Computed values

HSE06 predicts that Re on Al's site in α-Al2O3 (R-3c) (net spin 0 μB at charge +4 and 1 μB at charge +3) (remark: an unsure charge correction; such values missed their lab check) has an E_rel (q = +4, from the q = +3 geometry) of 1.09 eV, a S (q = +4, from the q = +3 geometry) of 14, an effective vibrational energy ħΩ of the charge +4 state along the +4/+3 configuration coordinate of 66 meV, an E_rel (q = +3, from the q = +4 geometry) of 1.11 eV, a S (q = +3, from the q = +4 geometry) of 14 and an effective vibrational energy ħΩ of the charge +3 state along the +4/+3 configuration coordinate of 66 meV.
r2SCAN predicts that mercury on the tin site (HgSn) in rutile SnO2 (net magnetization 2 μB (q = 0), 1 μB (q = -1)) (remark: such values missed their lab check) has an E_rel (q = 0, from the q = -1 geometry) of 0.65 eV, a S (q = 0, from the q = -1 geometry) of 12, an effective vibrational energy ħΩ of the charge 0 state along the 0/-1 configuration coordinate of 41 meV, an E_rel (q = -1, from the q = 0 geometry) of 0.70 eV, a S (q = -1, from the q = 0 geometry) of 13 and an effective vibrational energy ħΩ of the charge -1 state along the 0/-1 configuration coordinate of 42 meV.
HISS gives the nitrogen–titanium complex (N_i–Ti_Hf) in monoclinic HfO2 (P21/c, No. 14) (net spin moment: 0 μB for charge +1, 1 μB for charge 0, metastable defect configuration for charge +1) (remark: a lower electronic state was found; one charge is never the lowest (negative U); such values missed their lab check) an E_rel (q = +1, from the q = 0 geometry) of 1.42 eV, a S (q = +1, from the q = 0 geometry) of 33, an effective vibrational energy ħΩ of the charge +1 state along the +1/0 configuration coordinate of 39 meV, an E_rel (q = 0, from the q = +1 geometry) of 1.40 eV, a S (q = 0, from the q = +1 geometry) of 34 and an effective vibrational energy ħΩ of the charge 0 state along the +1/0 configuration coordinate of 36 meV.
HISS gives S on C's site next to interstitial N in 4H-SiC (P63mc) (on the hexagonal site of C, net spin 0 μB at charge +1 and 1 μB at charge 0, in a metastable form at charge 0) (remark: one charge is never the lowest (negative U); such values missed their lab check) an E_rel (q = +1, from the q = 0 geometry) of 0.76 eV, a S (q = +1, from the q = 0 geometry) of 12, an effective vibrational energy ħΩ of the charge +1 state along the +1/0 configuration coordinate of 58 meV, an effective vibrational energy ħΩ of the charge 0 state along the +1/0 configuration coordinate of 49 meV and a FWHM at 0 K of the luminescence from hole capture by a centre of charge 0 of 0.54 eV.
HISS gives Be on C's site next to a vacancy of C in C (Fd-3m) (net spin 2 μB at charge -2 and 1 μB at charge -3) (remark: an unsure charge correction; such values missed their lab check) an E_rel (q = -2, from the q = -3 geometry) of 0.20 eV, a S (q = -2, from the q = -3 geometry) of 3.0, an effective vibrational energy ħΩ of the charge -2 state along the -2/-3 configuration coordinate of 66 meV, an E_rel (q = -3, from the q = -2 geometry) of 0.19 eV, a S (q = -3, from the q = -2 geometry) of 3.0 and an effective vibrational energy ħΩ of the charge -3 state along the -2/-3 configuration coordinate of 62 meV.
DD-r²SCAN predicts that an interstitial boron atom (B_i) in alpha-quartz SiO2 (P3221, No. 154) (net spin moment: 1 μB for charge +2, 0 μB for charge +1, metastable defect configuration for charge +1) (remark: one charge is never the lowest (negative U); such values missed their lab check) has an E_rel (q = +2, from the q = +1 geometry) of 3.39 eV and an E_rel (q = +1, from the q = +2 geometry) of 2.49 eV.
HSE06 predicts that osmium on the titanium site (OsTi) in rutile (TiO2) (net magnetization 2 μB (q = +2), 3 μB (q = +1)) (remark: depends on the cell's size; such values missed their lab check) has an E_rel (q = +2, from the q = +1 geometry) of 0.80 eV, a S (q = +2, from the q = +1 geometry) of 16, an effective vibrational energy ħΩ of the charge +2 state along the +2/+1 configuration coordinate of 41 meV, an E_rel (q = +1, from the q = +2 geometry) of 0.89 eV, a S (q = +1, from the q = +2 geometry) of 18 and an effective vibrational energy ħΩ of the charge +1 state along the +2/+1 configuration coordinate of 42 meV.
DD-r²SCAN gives Rh on Ga's site in zinc-blende GaAs (F-43m) (net spin 0 μB at charge +2 and 1 μB at charge +1) (remark: such values missed their lab check) an E_rel (q = +2, from the q = +1 geometry) of 0.13 eV, a S (q = +2, from the q = +1 geometry) of 9.6, an effective vibrational energy ħΩ of the charge +2 state along the +2/+1 configuration coordinate of 13 meV, an E_rel (q = +1, from the q = +2 geometry) of 0.15 eV, a S (q = +1, from the q = +2 geometry) of 10 and an effective vibrational energy ħΩ of the charge +1 state along the +2/+1 configuration coordinate of 14 meV.
HISS gives the zinc–indium complex (ZnGa–InGa) in α-GaN (net magnetization 1 μB (q = 0), 0 μB (q = -1)) (remark: such values missed their lab check) an E_rel (q = 0, from the q = -1 geometry) of 0.55 eV, a S (q = 0, from the q = -1 geometry) of 17, an effective vibrational energy ħΩ of the charge 0 state along the 0/-1 configuration coordinate of 27 meV, an E_rel (q = -1, from the q = 0 geometry) of 0.91 eV, a S (q = -1, from the q = 0 geometry) of 22 and an effective vibrational energy ħΩ of the charge -1 state along the 0/-1 configuration coordinate of 38 meV.
HISS predicts that antimony on the zirconium site (SbZr) in monoclinic ZrO2 (P21/c, No. 14) (net magnetization 0 μB (q = +1), 1 μB (q = 0)) (remark: one charge is never the lowest (negative U); such values missed their lab check) has an E_rel (q = +1, from the q = 0 geometry) of 1.72 eV, a S (q = +1, from the q = 0 geometry) of 34, an effective vibrational energy ħΩ of the charge +1 state along the +1/0 configuration coordinate of 47 meV, an E_rel (q = 0, from the q = +1 geometry) of 1.61 eV, a S (q = 0, from the q = +1 geometry) of 37 and an effective vibrational energy ħΩ of the charge 0 state along the +1/0 configuration coordinate of 39 meV.
DD-r²SCAN gives antimony on the zinc site (SbZn) in zinc-blende ZnTe (net magnetization 0 μB (q = +1), 1 μB (q = 0)) (remark: such values missed their lab check) an E_rel (q = +1, from the q = 0 geometry) of 0.68 eV and an E_rel (q = 0, from the q = +1 geometry) of 0.78 eV.
DD-r²SCAN gives the vacancy–aluminum complex (VN–AlSi) in beta-Si3N4 (3-fold Si-coordinated N site, mean distance 1.73 Å, total magnetic moment 0 μB for q = 0 and 1 μB for q = -1) (remark: such values missed their lab check) an E_rel (q = 0, from the q = -1 geometry) of 1.09 eV, a S (q = 0, from the q = -1 geometry) of 31, an effective vibrational energy ħΩ of the charge 0 state along the 0/-1 configuration coordinate of 31 meV, an E_rel (q = -1, from the q = 0 geometry) of 1.21 eV, a S (q = -1, from the q = 0 geometry) of 28 and an effective vibrational energy ħΩ of the charge -1 state along the 0/-1 configuration coordinate of 38 meV.
HISS gives As on Si's site next to As on Si's site in diamond cubic Si (Fd-3m) (net spin 1 μB at charge +1 and 0 μB at charge 0) (remark: it has rearranged away from the named sites; the pair isn't bound at some charges; such values missed their lab check) an E_rel (q = +1, from the q = 0 geometry) of 0.79 eV and an E_rel (q = 0, from the q = +1 geometry) of 0.14 eV.
HISS predicts that interstitial H next to interstitial O in bixbyite In2O3 (Ia-3) (net spin 1 μB at charge +2 and 0 μB at charge +1, in a metastable form at charge +1) (remark: the pair isn't bound at some charges; such values missed their lab check) has an E_rel (q = +2, from the q = +1 geometry) of 1.41 eV, a S (q = +2, from the q = +1 geometry) of 39, an effective vibrational energy ħΩ of the charge +2 state along the +2/+1 configuration coordinate of 33 meV, an E_rel (q = +1, from the q = +2 geometry) of 1.69 eV, a S (q = +1, from the q = +2 geometry) of 39 and an effective vibrational energy ħΩ of the charge +1 state along the +2/+1 configuration coordinate of 41 meV.
DD-r²SCAN predicts that germanium on the silicon site (GeSi) in Si2N2O (Cmc21, No. 36) (net magnetization 0 μB (q = 0), 1 μB (q = -1)) (remark: one charge is never the lowest (negative U); from an extrapolated curve; such values missed their lab check) has an E_rel (q = -1, from the q = 0 geometry) of 2.28 eV and a S (q = -1, from the q = 0 geometry) of 54.
r2SCAN predicts that Sb on Ga's site in zinc-blende GaSb (F-43m) (net spin 0 μB at charge +2 and 1 μB at charge +1) (remark: such values missed their lab check) has an E_rel (q = +2, from the q = +1 geometry) of 0.08 eV, a S (q = +2, from the q = +1 geometry) of 5.9, an effective vibrational energy ħΩ of the charge +2 state along the +2/+1 configuration coordinate of 13 meV, an E_rel (q = +1, from the q = +2 geometry) of 0.07 eV, a S (q = +1, from the q = +2 geometry) of 5.8 and an effective vibrational energy ħΩ of the charge +1 state along the +2/+1 configuration coordinate of 12 meV.